Task: estimate the GGA-PBEsol result for AgInCuSn (Pm).
Answer: shortest distance from In to its first shell of neighbours 2.691 Å and longest distance from In to its first shell of neighbours 3.204 Å